Q: What does DFT-r2SCAN give for Os2EuP2 (I4/mmm)?
A: The maximum magnetic moment on an individual atom is 6.79 μ_B, the spontaneous magnetization is 0.90 T, the absolute value of the spin polarization at E_F is 35 % and the E(lowest non-FM order) − E(FM) is 11 meV per magnetic atom.